Within r2SCAN on r2SCAN+rVV10 geometries, a surface Pd atom (bonded to H and 9 Pd; level with the adsorbate-free surface's top heavy atom; one of 6 alike) beside reacted SiH4 (split into SiH (on Pd) and 3 × H (on Pd)) on clean Pd(111) (coverage 0.95 per nm²) (remark: other products may be lower) is found to have a Bader charge of Pd (ground state) of 0.00 e, a Bader charge of Pd (with the core hole, counting its charge) of 0.18 e and a range of the initial-state Pd 3d5/2 shifts over the like atoms (highest less lowest) of 0.09 eV.